At the HSE06 hybrid DFT level, Ni2LaGe (Cmcm) shows a computed VBM–CBM gap of 0.00 eV.

At the r2SCAN meta-GGA level, CoRu5 (Cmmm) shows an average DOS within approximately ±0.2 eV of the Fermi level of 1.035 states/eV per atom.

According to DFT (PBEsol), BaPdO3 (P63mc) (on the lattice of CaPdO3) has an effective mass of electrons of 1.03 mₑ.

According to HSE06+D3(BJ), C6H8N2O2Se (P21/c) (remark: doubtful: it includes the strain energy of another functional's geometry) has a heat of formation of -0.12 eV/atom.